Calculated properties

When a Zn atom (bonded to 4 O; 2.01 Å from the defect) at an O vacancy (charge +2; the missing O was bonded to 1 In, 1 Ga and 1 Zn; nearest metals In at 1.9 Å, Zn at 2.0 Å, Ga at 2.5 Å, Ga at 3.1 Å and Ga at 3.3 Å) in amorphous InGaZnO₄ generated with a cooling rate of 270 K/ps is calculated with LAK on r2SCAN geometries (remark: such values missed their lab check; a learned potential made the glass), the ⁶⁷Zn C_Q is -22.3 MHz.